Computed values

Compound & Symmetry & System & Method & Remark & Diffusion barrier along [001] without ZPE correction [eV] & Activation energy for migration parallel to [001] including r2SCAN zero-point energy [eV] \\
\hline
tetragonal RuO2 & #136 & interstitial boron (B_i) diffusion & r2SCAN+rVV10 on rescaled r2SCAN geometries & not checked against measurements; run without spin, though r2SCAN would give the crystal moments & 1.37 & 1.33 \\
tetragonal IrO2 & #136 & interstitial sulfur (S_i) diffusion, stable configuration: substitutional S on the O sublattice plus the ejected O atom & r2SCAN+rVV10 on rescaled r2SCAN geometries & not checked against measurements & 1.37 & 1.31 \\